Task: estimate the GGA-PBE result for Ag3Bi [#221].
Answer: density of states within about 0.2 eV of the Fermi energy 0.308 states/eV per atom

Task: estimate the GGA-PBEsol result for RuNiAl4 [#166] (under biaxial strain of +1% in the (10-10) plane).
Answer: density of states within about 0.2 eV of the Fermi energy 0.545 states/eV per atom, strain energy Es 1.624 meV per atom and average in-plane stress (tensile positive) 1.723 GPa

Task: estimate the WC result for B2 FeRh.
Answer: density of states within about 0.2 eV of the Fermi energy 1.074 states/eV per atom, ⟨vF⟩ 3.016 10⁵ m/s, spin polarization P close to the Fermi level -77.18 % and maximum local spin moment 3.163 μ_B
Experiment gives it an ordered moment of 3.1 μB (ordered, for Fe, ferromagnetic phase, approximate).

Q: What does DFT-LDA give for Zr3MoN4 [#65] (+0.75% strain applied along the [010] axis)?
A: The density of states within about 0.2 eV of the Fermi energy is 0.312 states/eV per atom.

Q: What does revPBE+D3(BJ) give for GaAlB2N4 [P3m1] (at 8 GPa)?
A: The density of states within about 0.2 eV of the Fermi energy is 0.379 states/eV per atom.

Q: What does GGA-PBE give for ZrTaMoSi6 [P2]?
A: The density of states within about 0.2 eV of the Fermi energy is 0.309 states/eV per atom.

Task: estimate the DFT-LDA result for CdGeNBi [#156].
Answer: density of states within about 0.2 eV of the Fermi energy 0.185 states/eV per atom and ⟨vF⟩ 3.518 10⁵ m/s

Q: What does DFT-LDA give for Sn2GeSi [C222]?
A: The density of states within about 0.2 eV of the Fermi energy is 0.421 states/eV per atom and the ⟨vF⟩ is 10.98 10⁵ m/s.

Task: estimate the GGA-PBE result for C49 ZrSi2.
Answer: density of states within about 0.2 eV of the Fermi energy 0.239 states/eV per atom, direction-averaged Drude plasma frequency 3.593 eV and directionally averaged resistivity–mean free path product 24.41 10⁻¹⁶ Ω m²

Q: What does GGA-PBEsol give for ZrWN2 [#166]?
A: The density of states within about 0.2 eV of the Fermi energy is 0.443 states/eV per atom and the ⟨vF⟩ is 6.320 10⁵ m/s.

Task: estimate the vdW-DF2 result for C15 CaPt2.
Answer: density of states within about 0.2 eV of the Fermi energy 0.686 states/eV per atom, polycrystalline shear modulus in the Voigt-Reuss-Hill approximation 39.74 GPa, E_VRH 105.6 GPa, elastic stiffness coefficient c11 140.4 GPa, elastic stiffness coefficient c12 83.89 GPa and elastic stiffness coefficient c44 49.94 GPa

Task: estimate the SCAN result for NbTi [#221].
Answer: density of states within about 0.2 eV of the Fermi energy 1.961 states/eV per atom, ⟨vF⟩ 3.911 10⁵ m/s, elastic stiffness coefficient c11 164.9 GPa, elastic stiffness coefficient c12 124.8 GPa and elastic stiffness coefficient c44 -8.09 GPa

Q: What does revPBE give for ScIn3B3 [#160] (under biaxial strain of +4.5% in the (0001) plane)?
A: The density of states within about 0.2 eV of the Fermi energy is 0.380 states/eV per atom.

Q: What does DFT-LDA give for Si4CSn3 [#6] (+3% uniaxial deformation along [010], cell otherwise fixed)?
A: The density of states within about 0.2 eV of the Fermi energy is 0.135 states/eV per atom, the strain energy Es is 6.684 meV per atom and the axial stress under uniaxial loading (tensile positive) is 3.277 GPa.

Q: What does GGA-PBEsol give for Au [Fm-3m] (+3% biaxial strain in the (001) plane)?
A: The density of states within about 0.2 eV of the Fermi energy is 0.295 states/eV per atom and the ⟨vF⟩ is 13.21 10⁵ m/s.

Task: estimate the GGA-PBEsol result for a 2D form of VSe2 (uniaxial Δa/a0 = -3%, with a the shortest lattice vector).
Answer: density of states within about 0.2 eV of the Fermi energy 0.577 states/eV per atom, spin polarization P close to the Fermi level -13.16 %, maximum local spin moment 0.537 μ_B, strain energy Es 7.084 meV per atom and 2D uniaxial stress σ (positive in tension) -2.384 N/m

Q: What does GGA-PBE give for Fe2Ni5 [#12]?
A: The density of states within about 0.2 eV of the Fermi energy is 1.040 states/eV per atom, the spin polarization P close to the Fermi level is -69.12 % and the maximum local spin moment is 2.712 μ_B.

Task: estimate the GGA-PBEsol result for NbTiN [#31].
Answer: density of states within about 0.2 eV of the Fermi energy 0.403 states/eV per atom

Q: What does DFT-LDA give for GdRu3 [#221]?
A: The density of states within about 0.2 eV of the Fermi energy is 1.335 states/eV per atom, the ⟨vF⟩ is 3.971 10⁵ m/s, the spin polarization P close to the Fermi level is 18.64 % and the maximum local spin moment is 7.090 μ_B.

Task: estimate the LAK result for TiNbCSi [#160].
Answer: density of states within about 0.2 eV of the Fermi energy 0.573 states/eV per atom and ⟨vF⟩ 4.272 10⁵ m/s

Q: What does GGA-PBE give for Pb4TeSeS2 [Fmm2] (remark: doubtful)?
A: The density of states within about 0.2 eV of the Fermi energy is 0.010 states/eV per atom.

Q: What does DFT-LDA give for ZrW3Si4 [Pmm2]?
A: The density of states within about 0.2 eV of the Fermi energy is 0.429 states/eV per atom.

Q: What does SCAN give for NiPt [#221]?
A: The density of states within about 0.2 eV of the Fermi energy is 1.438 states/eV per atom and the ⟨vF⟩ is 3.522 10⁵ m/s.

Q: What does r²SCAN give for MoP [#194] (under biaxial strain of +3% in the (10-10) plane)?
A: The density of states within about 0.2 eV of the Fermi energy is 0.417 states/eV per atom.

Q: What does optB88-vdW give for Hf2Cu [#227]?
A: The density of states within about 0.2 eV of the Fermi energy is 0.828 states/eV per atom.

Task: estimate the DFT-LDA result for D0a Cu3Al (under biaxial strain of -3% in the (001) plane).
Answer: density of states within about 0.2 eV of the Fermi energy 0.279 states/eV per atom

Q: What does GGA-PBE give for B20 NiSi?
A: The density of states within about 0.2 eV of the Fermi energy is 0.342 states/eV per atom, the polycrystalline shear modulus in the Voigt-Reuss-Hill approximation is 46.50 GPa, the E_VRH is 128.4 GPa, the elastic stiffness coefficient c11 is 215.8 GPa, the elastic stiffness coefficient c12 is 161.4 GPa and the elastic stiffness coefficient c44 is 66.54 GPa.
As measured, NiSi (Pnma) has a Young's modulus of 132 GPa (average for polycrystalline thin film).

Q: What does r²SCAN+rVV10 give for WTiS2Se2 [#156] (pressure: 6 GPa)?
A: The density of states within about 0.2 eV of the Fermi energy is 0.275 states/eV per atom.

Q: What does GGA-PBE give for Zr3CN2 [Immm]?
A: The density of states within about 0.2 eV of the Fermi energy is 0.293 states/eV per atom, the direction-averaged Drude plasma frequency is 6.682 eV and the directionally averaged resistivity–mean free path product is 9.584 10⁻¹⁶ Ω m².

Task: estimate the r²SCAN result for Ir2B3 [#12] (-1.5% strain applied along the [001] axis).
Answer: density of states within about 0.2 eV of the Fermi energy 0.285 states/eV per atom, strain energy Es 1.406 meV per atom and axial stress under uniaxial loading (tensile positive) -3.054 GPa

Task: estimate the GGA-PBE result for antiperovskite Fe3AlC.
Answer: density of states within about 0.2 eV of the Fermi energy 0.922 states/eV per atom, spin polarization P close to the Fermi level -57.66 % and maximum local spin moment 1.073 μ_B

Task: estimate the GGA-PBE result for a 2D form of Fe2AsCl.
Answer: density of states within about 0.2 eV of the Fermi energy 0.455 states/eV per atom, spin polarization P close to the Fermi level 32.89 % and maximum local spin moment 2.254 μ_B